Calculated properties

[HSE06+D3] VAsO5 (P4/nmm, no. 129), cell parameters taken from VPO5: calculated direct gap E_g,dir = 4.036 eV